We ran r2SCAN meta-GGA on LaPd4S2 (No. 136) and found that its C_abs/V of a small sphere in water (400–700 nm) is 15 μm²/μm³ and its C_abs/V of a small sphere in water (700–1350 nm) is 3.5 μm²/μm³.